Calculated properties

PdAg3Au3In5 in P3m1
functional: DFT (r2SCAN)
density: 10.18 g/cm³
mean distance to the nearest neighbour: 2.841 Å

FeZr2Ga2 in P4/mbm, #127
functional: DFT (r2SCAN)
density: 7.089 g/cm³
mean distance to the nearest neighbour: 2.607 Å
lattice constant a: 6.656 Å
lattice constant c: 3.995 Å
mean distance from the Zr site to its 6 nearest neighbours: 2.813 Å

MnPtO3 in R-3, #148
functional: DFT (r2SCAN)
density: 8.701 g/cm³
mean distance to the nearest neighbour: 2.039 Å
lattice constant a: 5.283 Å
lattice constant c: 14.12 Å
mean distance from the Mn site to its 6 nearest neighbours: 2.184 Å

Zn3Cd3S5Se in P1, #1
functional: DFT (r2SCAN)
density: 4.675 g/cm³
mean distance to the nearest neighbour: 2.396 Å
lattice constant a: 6.947 Å
lattice constant b: 6.975 Å
lattice constant c: 7.639 Å
mean distance from the Cd site to its 4 nearest neighbours: 2.558 Å

Co3Ni3Al5Ge in Cmm2, #35
functional: DFT (r2SCAN)
density: 6.661 g/cm³
mean distance to the nearest neighbour: 2.449 Å
lattice constant a: 4.065 Å
lattice constant b: 12.21 Å
lattice constant c: 5.631 Å
mean distance from the Ni site to its 14 nearest neighbours: 2.646 Å

RePd12 in Im-3
functional: DFT-PBEsol
density: 12.40 g/cm³
mean distance to the nearest neighbour: 2.619 Å
lattice constant a: 7.318 Å
mean distance from the Re site to its 12 nearest neighbours: 2.619 Å

CsRbI2O6 in Pm
functional: hybrid DFT (HSE06)
density: 4.697 g/cm³
mean distance to the nearest neighbour: 2.070 Å
lattice constant a: 4.632 Å
lattice constant b: 6.565 Å
lattice constant c: 6.606 Å
β of the conventional cell: 90.64 °

AuVO3 in R-3, #148
functional: hybrid DFT (HSE06)
density: 7.995 g/cm³
mean distance to the nearest neighbour: 1.862 Å
lattice constant a: 4.968 Å
lattice constant c: 17.25 Å
mean distance from the Au site to its 6 nearest neighbours: 2.532 Å

Y3Si2C2 in I4/mmm, #139
functional: DFT-PBEsol
density: 4.739 g/cm³
mean distance to the nearest neighbour: 2.171 Å
lattice constant a: 3.540 Å
lattice constant c: 19.40 Å
mean distance from the Y site to its first shell of neighbours: 3.059 Å

MgGa2GeN4 in Amm2, #38
functional: hybrid DFT (HSE06)
density: 5.227 g/cm³
mean distance to the nearest neighbour: 1.882 Å

Pb2BiNbO6 in R3, #146
functional: r²SCAN+rVV10
density: 8.596 g/cm³
mean distance to the nearest neighbour: 2.123 Å
lattice constant a: 5.940 Å
lattice constant c: 15.41 Å
mean distance from the Pb site to its 3 nearest neighbours: 2.418 Å

TiNi3 in I4/mmm, #139
functional: DFT (r2SCAN)
density: 8.102 g/cm³
mean distance to the nearest neighbour: 2.518 Å
lattice constant a: 3.561 Å
lattice constant c: 7.242 Å
shortest distance from Ni to another atom: 2.518 Å

Ti2MnIr2PdGa2 in P-4m2, #115
functional: DFT (r2SCAN)
density: 11.60 g/cm³
mean distance to the nearest neighbour: 2.603 Å
lattice constant a: 4.222 Å
lattice constant c: 6.271 Å
mean distance from the Ga site to its 14 nearest neighbours: 2.804 Å

WPtGe in Pnma, #62
functional: DFT (r2SCAN)
remark: doubtful: the cell's symmetry or starting geometry may have kept it from a lower structure
density: 16.44 g/cm³
mean distance to the nearest neighbour: 2.467 Å
lattice constant a: 5.883 Å
lattice constant b: 4.141 Å
lattice constant c: 7.488 Å
mean distance from the W site to its 15 nearest neighbours: 2.967 Å

Hf2Nb5 in I4/mmm, #139
functional: DFT (r2SCAN)
density: 10.17 g/cm³
mean distance to the nearest neighbour: 2.869 Å
lattice constant a: 3.328 Å
lattice constant c: 24.22 Å
mean distance from the Hf site to its 8 nearest neighbours: 3.056 Å

HfSi in F-43m
functional: DFT (r2SCAN)
density: 6.226 g/cm³
mean distance to the nearest neighbour: 2.615 Å
lattice constant a: 6.040 Å
shortest distance from Hf to another atom: 2.615 Å
measured: HfSi (FeB type, Pnma): density 10.27 g/cm³

Ti2SnSSe5 in P3m1, #156
functional: r²SCAN+D3(BJ)
density: 5.155 g/cm³
mean distance to the nearest neighbour: 2.574 Å
lattice constant a: 3.628 Å
lattice constant c: 18.12 Å
mean distance from the Ti site to its 6 nearest neighbours: 2.544 Å

Pb4HfZr3S12 in Pm, #6
functional: hybrid DFT (HSE06)
density: 5.604 g/cm³
mean distance to the nearest neighbour: 2.570 Å
lattice constant a: 9.269 Å
lattice constant b: 3.777 Å
lattice constant c: 14.10 Å
β of the conventional cell: 90.09 °

V4NbCN4 in R3m, #160
functional: DFT (r2SCAN)
density: 6.615 g/cm³
mean distance to the nearest neighbour: 2.067 Å
lattice constant a: 2.950 Å
lattice constant c: 36.43 Å
mean distance from the V site to its 6 nearest neighbours: 2.070 Å

PdPtNi2Si4 in P1, #1, P1 order with 67% unlike pairs
functional: DFT (r2SCAN)
density: 8.198 g/cm³
mean distance to the nearest neighbour: 2.328 Å
lattice constant a: 6.346 Å
lattice constant b: 6.795 Å
lattice constant c: 8.667 Å

As2Sb2Se3Te3 in Pm, #6
functional: DFT (r2SCAN)
density: 6.013 g/cm³
mean distance to the nearest neighbour: 2.678 Å
lattice constant a: 7.562 Å
lattice constant b: 4.078 Å
lattice constant c: 9.552 Å
β of the conventional cell: 108.2 °

SnSiSe in P4/nmm
functional: DFT-PBEsol
density: 5.779 g/cm³
mean distance to the nearest neighbour: 2.725 Å
lattice constant a: 3.581 Å
lattice constant c: 10.12 Å
mean distance from the Sn site to its 9 nearest neighbours: 3.013 Å

La2NiAgGe4 in Amm2, #38
functional: DFT-PBEsol
density: 7.572 g/cm³
mean distance to the nearest neighbour: 2.610 Å
lattice constant a: 4.302 Å
lattice constant b: 4.329 Å
lattice constant c: 17.31 Å
mean distance from the Ag site to its 5 nearest neighbours: 2.585 Å

Ag4SiCSe6 in Pm, #6
functional: DFT (r2SCAN)
density: 5.516 g/cm³
mean distance to the nearest neighbour: 2.216 Å
lattice constant a: 3.901 Å
lattice constant b: 12.41 Å
lattice constant c: 5.887 Å
β of the conventional cell: 92.97 °

MgGeTl2In2O8 in Cm, #8
functional: DFT (r2SCAN)
density: 7.074 g/cm³
mean distance to the nearest neighbour: 2.016 Å
lattice constant a: 10.82 Å
lattice constant b: 6.618 Å
lattice constant c: 6.920 Å
β of the conventional cell: 125.1 °

Lu4ScAl5 in P4/mmm, #123
functional: DFT (r2SCAN)
density: 6.974 g/cm³
mean distance to the nearest neighbour: 2.995 Å
lattice constant a: 3.475 Å
lattice constant c: 17.34 Å
mean distance from the Al site to its 12 nearest neighbours: 3.154 Å

Ti2Ir2Co2MgGa in P-4m2, #115
functional: DFT (r2SCAN)
density: 10.46 g/cm³
mean distance to the nearest neighbour: 2.605 Å
lattice constant a: 4.268 Å
lattice constant c: 6.030 Å
mean distance from the Mg site to its 8 nearest neighbours: 2.628 Å

Rh3Cu2Ag2 in Amm2, #38
functional: DFT (r2SCAN)
density: 10.90 g/cm³
mean distance to the nearest neighbour: 2.647 Å
lattice constant a: 3.832 Å
lattice constant b: 3.832 Å
lattice constant c: 27.05 Å

Al3Sc2In2N7 in I4/mmm, #139
functional: DFT (r2SCAN)
density: 5.559 g/cm³
mean distance to the nearest neighbour: 2.057 Å
lattice constant a: 3.135 Å
lattice constant c: 30.31 Å
mean distance from the Al site to its 6 nearest neighbours: 2.147 Å

Ir3CuZn4 in Pmmm
functional: DFT (r2SCAN)
density: 13.98 g/cm³
mean distance to the nearest neighbour: 2.585 Å

CoSnF6 in I4/m, #87, spins alternating (101) planes
functional: DFT-PBEsol
remark: doubtful: the cells may differ in a second way, such as a distortion that only some of them made, so their differences needn't come from the stated change
density: 4.446 g/cm³

LuSe3 in Cmcm
functional: r²SCAN+D3(BJ)
density: 7.718 g/cm³
mean distance to the nearest neighbour: 2.783 Å
lattice constant a: 3.846 Å
lattice constant b: 23.96 Å
lattice constant c: 3.846 Å
mean distance from the Lu site to its 9 nearest neighbours: 2.936 Å